Relaxed structures from a DFT study of the ligand transfer F* + SiF3Cl → Cl* + SiF4, which hands Cl to a top Zn atom (originally bonded to 4 F and 1 O) on fluorinated wurtzite ZnO(10-10), with 11.9 F per nm²

They can include metastable forms and reference structures, such as a clean host or a free molecule. Learned potentials proposed many of the starting structures, and made any amorphous part.

A slab (ClF35O48SiZn64), relaxed in r2SCAN+rVV10 with the first 72 atoms held:
149
Lattice="12.232 0 0 -5.4269 10.9622 0 0 0 30" pbc="T T F"
F 7.604 2.604 6
F 3.189 5.344 6
F -1.225 8.085 6
F 6.592 10.825 6
F 5.708 0.108 6.566
F 1.293 2.848 6.566
F 9.11 5.589 6.566
F 4.696 8.329 6.566
Zn 0.763 1.065 7.164
Zn 8.58 3.806 7.164
Zn 4.166 6.546 7.164
Zn -0.249 9.287 7.164
Zn 6.806 1.475 7.353
Zn 2.391 4.216 7.353
Zn -2.023 6.957 7.353
Zn 5.794 9.697 7.353
O 2.419 0.333 7.753
O 10.237 3.073 7.753
O 5.822 5.814 7.753
O 1.407 8.554 7.753
F 8.484 0.379 7.923
F 4.069 3.119 7.923
F -0.345 5.86 7.923
F 7.472 8.6 7.923
O 11.643 0.29 8.563
Zn 10.093 1.431 8.645
O 7.228 3.031 8.563
Zn 5.678 4.171 8.645
O 2.813 5.771 8.563
Zn 1.264 6.912 8.645
O -1.601 8.512 8.563
Zn -3.151 9.652 8.645
Zn 3.641 1.34 8.679
Zn -0.774 4.081 8.679
Zn 7.043 6.822 8.679
Zn 2.629 9.562 8.679
F 5.519 0.695 8.988
F 1.105 3.436 8.988
F 8.922 6.176 8.988
F 4.507 8.917 8.988
Zn 12.2 0.006 10.413
Zn 7.785 2.747 10.413
Zn 3.371 5.487 10.413
Zn -1.044 8.228 10.413
O 9.46 1.704 10.505
O 5.045 4.444 10.505
O 0.63 7.185 10.505
O -3.784 9.925 10.505
O 3.331 1.725 10.573
O -1.083 4.466 10.573
O 6.734 7.206 10.573
O 2.319 9.947 10.573
Zn 6.114 0.017 10.766
Zn 1.699 2.757 10.766
Zn -2.716 5.498 10.766
Zn 5.102 8.238 10.766
Zn 9.171 0.023 11.44
Zn 10.832 2.724 11.447
Zn 4.756 2.763 11.44
Zn 0.342 5.504 11.44
Zn 6.417 5.465 11.447
Zn -4.073 8.244 11.44
Zn 2.002 8.205 11.447
Zn -2.412 10.946 11.447
O 0.27 1.677 11.48
O 6.446 1.766 11.519
O 8.087 4.417 11.48
O 2.031 4.507 11.519
O -2.384 7.247 11.519
O 3.673 7.158 11.48
O -0.742 9.898 11.48
O 5.433 9.988 11.519
O 8.662 0.395 13.314
Zn 0.807 1.299 13.331
O 10.29 3.008 13.331
O 4.235 3.131 13.301
Zn 8.635 4.075 13.334
O 5.92 5.817 13.349
O -0.163 5.877 13.318
O 1.477 8.513 13.336
O 7.673 8.583 13.334
Zn -0.207 9.548 13.337
O 2.483 0.28 13.357
Zn 6.968 1.374 13.351
Zn 2.574 4.172 13.366
Zn 4.222 6.835 13.355
Zn -1.862 6.889 13.397
Zn 6.002 9.616 13.374
Zn -0.512 4.112 13.996
Zn 3.891 1.39 14.08
Zn 7.401 6.827 14.129
Zn 2.888 9.611 14.061
O 5.529 0.346 14.204
O 1.135 3.069 14.153
O 7.199 3.102 14.215
O 4.536 8.595 14.208
O 11.676 0.342 14.348
O 9.017 5.735 14.309
O -1.56 8.575 14.297
Zn 9.999 1.369 14.445
Zn 5.54 4.152 14.379
O 2.884 5.812 14.355
Zn 1.191 6.85 14.433
Zn -3.241 9.582 14.49
F 3.306 2.167 15.833
F 6.674 7.541 15.845
F 2.238 10.224 15.843
F -0.882 4.444 15.891
Zn 7.78 2.68 15.968
Zn 1.425 2.844 16.029
Zn 4.82 8.249 16.107
Zn 0.343 10.883 16.097
Zn 0.031 0.031 16.179
Zn 9.519 5.385 16.242
Zn 3.55 5.539 16.215
Zn -0.962 8.284 16.184
O 9.377 1.623 16.268
O 5.123 4.401 16.283
O 0.617 7.188 16.257
O -3.856 9.895 16.323
F -2.732 7.346 16.422
F 6.242 1.714 16.777
F 1.841 4.553 16.878
F 5.2 10.036 16.91
O 0.362 1.716 17.076
O 8.254 4.195 17.092
O 3.659 7.198 17.054
O -0.854 9.919 17.068
Zn 8.026 8.257 17.439
Zn 8.888 0.129 17.484
Zn 4.651 2.828 17.48
Zn 0.174 5.671 17.512
Zn 6.541 5.031 17.639
Zn 1.995 7.907 17.646
Zn -2.481 10.585 17.838
Zn 9.531 2.97 17.944
F -1.66 5.555 17.968
F 7.085 6.762 18.218
F 3.698 1.409 18.251
F 2.526 9.641 18.299
F -0.912 3.115 18.591
Si 0.25 1.736 18.722
F 8.582 1.548 18.793
F 5.597 3.855 18.822
F 1.175 6.625 18.837
F -3.071 8.977 18.784
F 1.277 0.424 18.923
F 11.24 0.876 19.251
Cl 1.428 3.003 19.821

A slab (ClF35O48SiZn64), relaxed in r2SCAN+rVV10 with the first 72 atoms held:
149
Lattice="12.232 0 0 -5.4269 10.9622 0 0 0 30" pbc="T T F"
F 7.604 2.604 6
F 3.189 5.344 6
F -1.225 8.085 6
F 6.592 10.825 6
F 5.708 0.108 6.566
F 1.293 2.848 6.566
F 9.11 5.589 6.566
F 4.696 8.329 6.566
Zn 0.763 1.065 7.164
Zn 8.58 3.806 7.164
Zn 4.166 6.546 7.164
Zn -0.249 9.287 7.164
Zn 6.806 1.475 7.353
Zn 2.391 4.216 7.353
Zn -2.023 6.957 7.353
Zn 5.794 9.697 7.353
O 2.419 0.333 7.753
O 10.237 3.073 7.753
O 5.822 5.814 7.753
O 1.407 8.554 7.753
F 8.484 0.379 7.923
F 4.069 3.119 7.923
F -0.345 5.86 7.923
F 7.472 8.6 7.923
O 11.643 0.29 8.563
Zn 10.093 1.431 8.645
O 7.228 3.031 8.563
Zn 5.678 4.171 8.645
O 2.813 5.771 8.563
Zn 1.264 6.912 8.645
O -1.601 8.512 8.563
Zn -3.151 9.652 8.645
Zn 3.641 1.34 8.679
Zn -0.774 4.081 8.679
Zn 7.043 6.822 8.679
Zn 2.629 9.562 8.679
F 5.519 0.695 8.988
F 1.105 3.436 8.988
F 8.922 6.176 8.988
F 4.507 8.917 8.988
Zn 12.2 0.006 10.413
Zn 7.785 2.747 10.413
Zn 3.371 5.487 10.413
Zn -1.044 8.228 10.413
O 9.46 1.704 10.505
O 5.045 4.444 10.505
O 0.63 7.185 10.505
O -3.784 9.925 10.505
O 3.331 1.725 10.573
O -1.083 4.466 10.573
O 6.734 7.206 10.573
O 2.319 9.947 10.573
Zn 6.114 0.017 10.766
Zn 1.699 2.757 10.766
Zn -2.716 5.498 10.766
Zn 5.102 8.238 10.766
Zn 9.171 0.023 11.44
Zn 10.832 2.724 11.447
Zn 4.756 2.763 11.44
Zn 0.342 5.504 11.44
Zn 6.417 5.465 11.447
Zn -4.073 8.244 11.44
Zn 2.002 8.205 11.447
Zn -2.412 10.946 11.447
O 0.27 1.677 11.48
O 6.446 1.766 11.519
O 8.087 4.417 11.48
O 2.031 4.507 11.519
O -2.384 7.247 11.519
O 3.673 7.158 11.48
O -0.742 9.898 11.48
O 5.433 9.988 11.519
O 8.63 0.342 13.296
Zn 0.829 1.332 13.332
O 4.231 3.141 13.302
Zn 8.62 4.063 13.334
O -0.156 5.839 13.322
O 5.866 5.791 13.327
O 1.48 8.489 13.32
O 7.638 8.602 13.306
Zn -0.174 9.558 13.343
O 2.497 0.296 13.354
Zn 6.998 1.426 13.372
O 10.299 3.017 13.354
Zn 2.556 4.169 13.384
Zn 4.181 6.835 13.363
Zn -1.812 6.897 13.365
Zn 5.973 9.637 13.371
Zn 3.937 1.379 14.059
Zn -0.505 4.101 14.086
Zn 7.306 6.858 14.058
Zn 2.864 9.596 14.133
O 5.575 0.355 14.2
O 8.962 5.819 14.187
O 4.545 8.589 14.229
O 11.699 0.366 14.335
O 1.137 3.059 14.269
O 7.238 3.117 14.321
O -1.529 8.558 14.307
Zn 9.978 1.324 14.395
Zn 5.548 4.138 14.408
O 2.844 5.818 14.367
Zn -3.209 9.555 14.401
Zn 1.151 6.868 14.454
F 3.45 2.153 15.832
F -0.994 4.741 15.9
F 6.65 7.276 15.885
F 1.981 9.779 15.891
Zn 9.383 5.476 16.034
Zn 5.814 0.006 16.12
O 9.217 1.357 16.126
Zn 7.903 2.698 16.117
Zn 1.565 2.751 16.115
Zn 4.87 8.235 16.123
Zn -5.331 10.911 16.103
Zn 3.493 5.58 16.228
Zn -0.936 8.416 16.215
O -3.869 9.711 16.203
O 5.097 4.469 16.294
O 0.585 7.237 16.272
F -2.501 7.232 16.777
F 6.278 1.764 16.864
F 1.792 4.542 16.886
F 5.347 9.977 16.911
O -0.989 10.111 16.987
O 8.281 4.344 17.077
O 3.653 7.236 17.067
O 1.034 1.296 17.238
Zn 4.723 2.911 17.533
Zn 6.52 5.197 17.547
Zn 8.109 8.269 17.479
Zn 0.185 5.79 17.573
Zn 2.045 8.135 17.559
Zn 9.225 0.364 17.742
F -0.861 2.655 17.673
Zn -2.598 10.852 17.737
F 3.61 1.632 18.342
Zn 9.686 3.621 18.279
F 7.176 6.832 18.312
F 2.774 9.839 18.327
F -1.488 5.219 18.398
Si 0.247 1.662 18.67
F 8.869 2.019 18.836
F 5.729 3.966 18.808
F 1.152 6.915 18.808
F -3.251 9.352 18.789
F 11.18 0.706 18.929
F 1.208 0.738 19.584
Cl 0.659 3.388 19.741

A slab (ClF35O48SiZn64), relaxed in r2SCAN+rVV10 with the first 72 atoms held:
149
Lattice="12.232 0 0 -5.4269 10.9622 0 0 0 30" pbc="T T F"
F 7.604 2.604 6
F 3.189 5.344 6
F -1.225 8.085 6
F 6.592 10.825 6
F 5.708 0.108 6.566
F 1.293 2.848 6.566
F 9.11 5.589 6.566
F 4.696 8.329 6.566
Zn 0.763 1.065 7.164
Zn 8.58 3.806 7.164
Zn 4.166 6.546 7.164
Zn -0.249 9.287 7.164
Zn 6.806 1.475 7.353
Zn 2.391 4.216 7.353
Zn -2.023 6.957 7.353
Zn 5.794 9.697 7.353
O 2.419 0.333 7.753
O 10.237 3.073 7.753
O 5.822 5.814 7.753
O 1.407 8.554 7.753
F 8.484 0.379 7.923
F 4.069 3.119 7.923
F -0.345 5.86 7.923
F 7.472 8.6 7.923
O 11.643 0.29 8.563
Zn 10.093 1.431 8.645
O 7.228 3.031 8.563
Zn 5.678 4.171 8.645
O 2.813 5.771 8.563
Zn 1.264 6.912 8.645
O -1.601 8.512 8.563
Zn -3.151 9.652 8.645
Zn 3.641 1.34 8.679
Zn -0.774 4.081 8.679
Zn 7.043 6.822 8.679
Zn 2.629 9.562 8.679
F 5.519 0.695 8.988
F 1.105 3.436 8.988
F 8.922 6.176 8.988
F 4.507 8.917 8.988
Zn 12.2 0.006 10.413
Zn 7.785 2.747 10.413
Zn 3.371 5.487 10.413
Zn -1.044 8.228 10.413
O 9.46 1.704 10.505
O 5.045 4.444 10.505
O 0.63 7.185 10.505
O -3.784 9.925 10.505
O 3.331 1.725 10.573
O -1.083 4.466 10.573
O 6.734 7.206 10.573
O 2.319 9.947 10.573
Zn 6.114 0.017 10.766
Zn 1.699 2.757 10.766
Zn -2.716 5.498 10.766
Zn 5.102 8.238 10.766
Zn 9.171 0.023 11.44
Zn 10.832 2.724 11.447
Zn 4.756 2.763 11.44
Zn 0.342 5.504 11.44
Zn 6.417 5.465 11.447
Zn -4.073 8.244 11.44
Zn 2.002 8.205 11.447
Zn -2.412 10.946 11.447
O 0.27 1.677 11.48
O 6.446 1.766 11.519
O 8.087 4.417 11.48
O 2.031 4.507 11.519
O -2.384 7.247 11.519
O 3.673 7.158 11.48
O -0.742 9.898 11.48
O 5.433 9.988 11.519
O 2.485 0.291 13.344
O 8.665 0.39 13.308
Zn 0.796 1.314 13.341
O 10.299 3.034 13.342
O 4.252 3.128 13.313
Zn 8.613 4.064 13.347
O 5.887 5.77 13.346
O -0.159 5.87 13.311
Zn 4.207 6.811 13.343
O 1.47 8.518 13.344
O 7.654 8.612 13.308
Zn -0.213 9.552 13.348
Zn 6.986 1.41 13.377
Zn 2.571 4.148 13.375
Zn -1.837 6.889 13.373
Zn 5.976 9.632 13.374
Zn -0.495 4.116 14.046
Zn 7.321 6.857 14.044
Zn 3.912 1.379 14.061
Zn 2.904 9.6 14.053
O 5.551 0.342 14.215
O 1.135 3.067 14.192
O 8.957 5.821 14.203
O 4.543 8.564 14.208
O 11.677 0.331 14.341
O 7.262 3.074 14.341
O 2.853 5.82 14.319
O -1.567 8.555 14.332
Zn 9.999 1.368 14.423
Zn 5.583 4.104 14.433
Zn 1.175 6.849 14.427
Zn -3.244 9.587 14.423
F 3.315 2.039 15.848
F -1.096 4.788 15.826
F 6.736 7.521 15.83
F 2.315 10.278 15.833
Zn 1.426 2.68 16.087
Zn 9.256 5.446 16.097
Zn 4.855 8.183 16.1
Zn 0.43 10.936 16.113
Zn 0.082 0.05 16.194
Zn 7.897 2.798 16.198
Zn 3.48 5.531 16.175
Zn -0.93 8.282 16.183
O 9.445 1.655 16.272
O 5.023 4.386 16.287
O 0.618 7.145 16.278
O -3.795 9.871 16.275
F 1.802 4.508 16.716
F 6.281 1.745 16.89
F -2.54 7.214 16.881
F 5.273 9.955 16.885
O 3.646 7.18 17.045
O 0.232 1.699 17.075
O 8.045 4.458 17.056
O -0.768 9.924 17.064
Zn 0.199 5.564 17.449
Zn 9.029 0.09 17.471
Zn 4.601 2.843 17.507
Zn 8.025 8.311 17.473
Zn 6.39 5.19 17.647
Zn 1.994 7.903 17.649
Zn 10.805 2.428 17.662
Zn -2.427 10.638 17.662
F 3.569 1.43 18.282
F -0.893 4.209 18.261
F 6.916 6.962 18.265
F 2.512 9.68 18.261
F 9.841 1.213 18.824
F 5.488 3.955 18.841
F 1.116 6.609 18.808
F -3.375 9.416 18.827
F 2.766 4.017 19.155
F 3.885 6.09 20.104
Si 3.169 4.755 20.495
F 4.144 3.841 21.3
Cl 1.536 5.091 21.592

A slab (ClF31O48Zn64), relaxed in r2SCAN+rVV10 with the first 72 atoms held:
144
Lattice="12.232 0 0 -5.4269 10.9622 0 0 0 30" pbc="T T F"
F 7.604 2.604 6
F 3.189 5.344 6
F -1.225 8.085 6
F 6.592 10.825 6
F 5.708 0.108 6.566
F 1.293 2.848 6.566
F 9.11 5.589 6.566
F 4.696 8.329 6.566
Zn 0.763 1.065 7.164
Zn 8.58 3.806 7.164
Zn 4.166 6.546 7.164
Zn -0.249 9.287 7.164
Zn 6.806 1.475 7.353
Zn 2.391 4.216 7.353
Zn -2.023 6.957 7.353
Zn 5.794 9.697 7.353
O 2.419 0.333 7.753
O 10.237 3.073 7.753
O 5.822 5.814 7.753
O 1.407 8.554 7.753
F 8.484 0.379 7.923
F 4.069 3.119 7.923
F -0.345 5.86 7.923
F 7.472 8.6 7.923
O 11.643 0.29 8.563
Zn 10.093 1.431 8.645
O 7.228 3.031 8.563
Zn 5.678 4.171 8.645
O 2.813 5.771 8.563
Zn 1.264 6.912 8.645
O -1.601 8.512 8.563
Zn -3.151 9.652 8.645
Zn 3.641 1.34 8.679
Zn -0.774 4.081 8.679
Zn 7.043 6.822 8.679
Zn 2.629 9.562 8.679
F 5.519 0.695 8.988
F 1.105 3.436 8.988
F 8.922 6.176 8.988
F 4.507 8.917 8.988
Zn 12.2 0.006 10.413
Zn 7.785 2.747 10.413
Zn 3.371 5.487 10.413
Zn -1.044 8.228 10.413
O 9.46 1.704 10.505
O 5.045 4.444 10.505
O 0.63 7.185 10.505
O -3.784 9.925 10.505
O 3.331 1.725 10.573
O -1.083 4.466 10.573
O 6.734 7.206 10.573
O 2.319 9.947 10.573
Zn 6.114 0.017 10.766
Zn 1.699 2.757 10.766
Zn -2.716 5.498 10.766
Zn 5.102 8.238 10.766
Zn 9.171 0.023 11.44
Zn 10.832 2.724 11.447
Zn 4.756 2.763 11.44
Zn 0.342 5.504 11.44
Zn 6.417 5.465 11.447
Zn -4.073 8.244 11.44
Zn 2.002 8.205 11.447
Zn -2.412 10.946 11.447
O 0.27 1.677 11.48
O 6.446 1.766 11.519
O 8.087 4.417 11.48
O 2.031 4.507 11.519
O -2.384 7.247 11.519
O 3.673 7.158 11.48
O -0.742 9.898 11.48
O 5.433 9.988 11.519
O 2.455 0.252 13.342
O 8.645 0.41 13.32
Zn 0.808 1.333 13.346
O 10.305 3.022 13.335
O 4.23 3.115 13.306
Zn 8.613 4.06 13.338
O 5.923 5.76 13.304
O -0.145 5.873 13.336
Zn 4.268 6.807 13.344
O 1.453 8.532 13.318
Zn -0.234 9.562 13.348
Zn 6.96 1.434 13.371
Zn 2.58 4.181 13.376
Zn -1.835 6.909 13.381
O 7.644 8.576 13.352
Zn 6.001 9.629 13.37
Zn -0.5 4.122 14.045
Zn 2.899 9.592 13.977
Zn 3.846 1.382 14.054
O 5.521 0.374 14.187
O 1.152 3.091 14.208
O 9.031 5.754 14.169
Zn 7.369 6.818 14.168
O 4.535 8.593 14.211
O 11.635 0.364 14.314
O 7.255 3.079 14.345
O 2.892 5.84 14.336
Zn 9.974 1.397 14.391
Zn 5.557 4.136 14.398
Zn 1.21 6.867 14.416
O -1.537 8.562 14.374
Zn -3.254 9.544 14.506
F 6.132 6.789 15.759
F 2.259 10.236 15.786
F 3.247 1.885 15.884
F -1.2 4.417 15.898
F -3.695 7.588 15.922
Zn 5.794 0.062 16.063
Zn 0.067 0.196 16.146
Zn 1.486 2.795 16.119
Zn 9.285 5.683 16.144
Zn 4.777 8.186 16.095
Zn 7.834 2.968 16.207
O 4.93 4.33 16.225
Zn 3.449 5.571 16.223
Zn -0.852 8.319 16.214
O 0.768 7.237 16.261
O -3.769 10.144 16.32
O 9.411 1.734 16.364
F 5.262 10.003 16.822
F 6.363 1.755 16.939
F 1.776 4.584 16.9
O 0.168 1.841 17.019
O 8.028 4.621 17.021
O -0.744 9.985 17.077
Zn 8.959 0.077 17.158
F -1.699 6.791 17.232
O 3.665 7.19 17.168
Zn 10.821 2.83 17.259
Zn 6.353 5.461 17.463
Zn -4.175 8.588 17.55
Zn 4.722 2.956 17.569
Zn 0.144 5.849 17.614
Zn -2.358 10.846 17.618
Zn 2.046 8.017 17.674
F 6.839 7.288 18.175
F 2.664 9.832 18.277
F 3.67 1.598 18.36
F 5.537 4.24 18.767
Cl -0.991 4.295 18.897
F 1.009 6.994 18.921
F -3.229 9.588 18.857

A slab (ClF35O48SiZn64), relaxed in r2SCAN+rVV10 with the first 72 atoms held:
149
Lattice="12.232 0 0 -5.4269 10.9622 0 0 0 30" pbc="T T F"
F 7.604 2.604 6
F 3.189 5.344 6
F -1.225 8.085 6
F 6.592 10.825 6
F 5.708 0.108 6.566
F 1.293 2.848 6.566
F 9.11 5.589 6.566
F 4.696 8.329 6.566
Zn 0.763 1.065 7.164
Zn 8.58 3.806 7.164
Zn 4.166 6.546 7.164
Zn -0.249 9.287 7.164
Zn 6.806 1.475 7.353
Zn 2.391 4.216 7.353
Zn -2.023 6.957 7.353
Zn 5.794 9.697 7.353
O 2.419 0.333 7.753
O 10.237 3.073 7.753
O 5.822 5.814 7.753
O 1.407 8.554 7.753
F 8.484 0.379 7.923
F 4.069 3.119 7.923
F -0.345 5.86 7.923
F 7.472 8.6 7.923
O 11.643 0.29 8.563
Zn 10.093 1.431 8.645
O 7.228 3.031 8.563
Zn 5.678 4.171 8.645
O 2.813 5.771 8.563
Zn 1.264 6.912 8.645
O -1.601 8.512 8.563
Zn -3.151 9.652 8.645
Zn 3.641 1.34 8.679
Zn -0.774 4.081 8.679
Zn 7.043 6.822 8.679
Zn 2.629 9.562 8.679
F 5.519 0.695 8.988
F 1.105 3.436 8.988
F 8.922 6.176 8.988
F 4.507 8.917 8.988
Zn 12.2 0.006 10.413
Zn 7.785 2.747 10.413
Zn 3.371 5.487 10.413
Zn -1.044 8.228 10.413
O 9.46 1.704 10.505
O 5.045 4.444 10.505
O 0.63 7.185 10.505
O -3.784 9.925 10.505
O 3.331 1.725 10.573
O -1.083 4.466 10.573
O 6.734 7.206 10.573
O 2.319 9.947 10.573
Zn 6.114 0.017 10.766
Zn 1.699 2.757 10.766
Zn -2.716 5.498 10.766
Zn 5.102 8.238 10.766
Zn 9.171 0.023 11.44
Zn 10.832 2.724 11.447
Zn 4.756 2.763 11.44
Zn 0.342 5.504 11.44
Zn 6.417 5.465 11.447
Zn -4.073 8.244 11.44
Zn 2.002 8.205 11.447
Zn -2.412 10.946 11.447
O 0.27 1.677 11.48
O 6.446 1.766 11.519
O 8.087 4.417 11.48
O 2.031 4.507 11.519
O -2.384 7.247 11.519
O 3.673 7.158 11.48
O -0.742 9.898 11.48
O 5.433 9.988 11.519
O 2.482 0.287 13.345
O 8.669 0.39 13.312
Zn 0.803 1.333 13.347
O 10.308 3.037 13.35
O 4.252 3.132 13.31
Zn 8.623 4.067 13.346
O 5.885 5.773 13.34
O -0.159 5.862 13.311
Zn 4.197 6.799 13.34
O 1.468 8.515 13.341
O 7.65 8.606 13.313
Zn -0.215 9.547 13.347
Zn 6.991 1.408 13.373
Zn 2.574 4.154 13.374
Zn -1.833 6.888 13.373
Zn 5.97 9.627 13.373
Zn 3.914 1.377 14.042
Zn -0.476 4.104 14.062
Zn 7.318 6.855 14.053
Zn 2.9 9.602 14.053
O 5.552 0.342 14.203
O 1.164 3.073 14.224
O 8.959 5.823 14.204
O 4.531 8.55 14.192
O 11.674 0.338 14.307
O 7.261 3.077 14.328
O 2.847 5.816 14.341
O -1.567 8.554 14.338
Zn 10.002 1.37 14.435
Zn 5.585 4.11 14.419
Zn 1.167 6.851 14.426
Zn -3.247 9.583 14.426
F -1.069 4.81 15.831
F 6.705 7.48 15.849
F 2.276 10.267 15.829
F 3.372 2.001 15.853
Zn 1.503 2.691 16.129
Zn 9.281 5.457 16.096
Zn 4.821 8.162 16.083
Zn 0.4 10.946 16.102
Zn 0.068 0.056 16.164
Zn 7.888 2.811 16.18
Zn 3.484 5.543 16.193
Zn -0.932 8.287 16.197
O 9.42 1.659 16.283
O 5.048 4.419 16.274
O 0.614 7.147 16.275
O -3.831 9.854 16.277
F 5.199 9.989 16.705
F 6.268 1.755 16.89
F 1.867 4.489 16.874
F -2.553 7.233 16.88
O 0.194 1.728 16.979
O 8.076 4.458 17.049
O 3.633 7.186 17.082
O -0.824 9.956 17.05
Zn 9.022 0.078 17.451
Zn 4.666 2.911 17.512
Zn 0.195 5.571 17.472
Zn 7.979 8.308 17.479
Zn 10.8 2.432 17.647
Zn 6.434 5.21 17.642
Zn 1.972 7.909 17.666
Zn -2.49 10.623 17.662
F -0.911 4.207 18.26
F 6.938 6.947 18.307
F 2.497 9.693 18.263
Cl 3.212 1.674 18.717
F 9.969 1.102 18.807
F 5.55 4.002 18.848
F 1.009 6.689 18.824
F -3.416 9.396 18.852
F 6.045 9.529 19.192
F 0.401 0.696 19.99
Si 6.47 10.363 20.457
F 5.197 10.724 21.277
F 7.405 9.505 21.358

A slab (ClF35O48SiZn64), relaxed in r2SCAN+rVV10 with the first 72 atoms held:
149
Lattice="12.232 0 0 -5.4269 10.9622 0 0 0 30" pbc="T T F"
F 7.604 2.604 6
F 3.189 5.344 6
F -1.225 8.085 6
F 6.592 10.825 6
F 5.708 0.108 6.566
F 1.293 2.848 6.566
F 9.11 5.589 6.566
F 4.696 8.329 6.566
Zn 0.763 1.065 7.164
Zn 8.58 3.806 7.164
Zn 4.166 6.546 7.164
Zn -0.249 9.287 7.164
Zn 6.806 1.475 7.353
Zn 2.391 4.216 7.353
Zn -2.023 6.957 7.353
Zn 5.794 9.697 7.353
O 2.419 0.333 7.753
O 10.237 3.073 7.753
O 5.822 5.814 7.753
O 1.407 8.554 7.753
F 8.484 0.379 7.923
F 4.069 3.119 7.923
F -0.345 5.86 7.923
F 7.472 8.6 7.923
O 11.643 0.29 8.563
Zn 10.093 1.431 8.645
O 7.228 3.031 8.563
Zn 5.678 4.171 8.645
O 2.813 5.771 8.563
Zn 1.264 6.912 8.645
O -1.601 8.512 8.563
Zn -3.151 9.652 8.645
Zn 3.641 1.34 8.679
Zn -0.774 4.081 8.679
Zn 7.043 6.822 8.679
Zn 2.629 9.562 8.679
F 5.519 0.695 8.988
F 1.105 3.436 8.988
F 8.922 6.176 8.988
F 4.507 8.917 8.988
Zn 12.2 0.006 10.413
Zn 7.785 2.747 10.413
Zn 3.371 5.487 10.413
Zn -1.044 8.228 10.413
O 9.46 1.704 10.505
O 5.045 4.444 10.505
O 0.63 7.185 10.505
O -3.784 9.925 10.505
O 3.331 1.725 10.573
O -1.083 4.466 10.573
O 6.734 7.206 10.573
O 2.319 9.947 10.573
Zn 6.114 0.017 10.766
Zn 1.699 2.757 10.766
Zn -2.716 5.498 10.766
Zn 5.102 8.238 10.766
Zn 9.171 0.023 11.44
Zn 10.832 2.724 11.447
Zn 4.756 2.763 11.44
Zn 0.342 5.504 11.44
Zn 6.417 5.465 11.447
Zn -4.073 8.244 11.44
Zn 2.002 8.205 11.447
Zn -2.412 10.946 11.447
O 0.27 1.677 11.48
O 6.446 1.766 11.519
O 8.087 4.417 11.48
O 2.031 4.507 11.519
O -2.384 7.247 11.519
O 3.673 7.158 11.48
O -0.742 9.898 11.48
O 5.433 9.988 11.519
O 2.484 0.292 13.346
O 8.665 0.39 13.309
Zn 0.799 1.322 13.348
O 10.301 3.033 13.345
O 4.251 3.129 13.311
Zn 8.62 4.072 13.343
O 5.883 5.778 13.341
O -0.165 5.869 13.306
Zn 4.199 6.807 13.347
O 1.469 8.512 13.341
O 7.659 8.612 13.311
Zn -0.217 9.541 13.343
Zn 6.987 1.413 13.375
Zn 2.573 4.147 13.375
Zn -1.843 6.889 13.375
Zn 5.979 9.629 13.376
Zn -0.497 4.118 14.047
Zn 2.902 9.599 14.046
Zn 3.913 1.38 14.059
Zn 7.316 6.861 14.051
O 5.548 0.335 14.191
O 1.137 3.078 14.212
O 8.954 5.824 14.213
O 4.539 8.562 14.208
O 11.683 0.329 14.343
O 7.262 3.087 14.318
O 2.845 5.814 14.333
O -1.561 8.548 14.342
Zn 10.005 1.361 14.421
Zn 5.582 4.113 14.427
Zn 1.168 6.847 14.421
Zn -3.237 9.587 14.432
F 3.314 2.053 15.846
F -1.087 4.814 15.825
F 6.712 7.53 15.83
F 2.303 10.248 15.833
Zn 1.428 2.702 16.108
Zn 9.251 5.447 16.109
Zn 4.831 8.191 16.106
Zn 0.421 10.92 16.084
Zn 0.098 0.043 16.198
Zn 7.904 2.808 16.17
Zn 3.459 5.547 16.194
Zn -0.923 8.259 16.195
O 9.432 1.644 16.266
O 5.01 4.411 16.27
O 0.626 7.115 16.278
O -3.786 9.861 16.282
F 6.238 1.779 16.731
F 1.837 4.484 16.89
F -2.546 7.214 16.891
F 5.263 9.962 16.882
O 0.225 1.699 17.065
O 8.034 4.452 17.055
O 3.607 7.206 17.058
O -0.766 9.916 17.053
Zn 9.009 0.096 17.469
Zn 4.615 2.826 17.456
Zn 0.15 5.561 17.47
Zn 8.002 8.304 17.469
Zn 10.789 2.397 17.659
Zn 6.374 5.166 17.654
Zn 1.962 7.925 17.673
Zn -2.407 10.603 17.725
F -0.966 4.18 18.24
F 3.558 1.445 18.286
F 6.901 6.944 18.259
F 2.487 9.714 18.275
F 9.826 1.198 18.833
F 5.428 3.935 18.818
F -3.442 9.419 18.841
F 6.368 0.94 19.253
Cl 0.786 6.821 19.284
F -0.88 10.253 19.963
Si 5.747 0.162 20.462
F 1.396 10.197 21.097
F 5.235 1.186 21.515
